Calculated properties

* Li2TaVO6 (R3), +3% uniaxial deformation along [0001], cell otherwise fixed: optB88-vdW (remark: doubtful) mean electron effective mass 2.53 m_e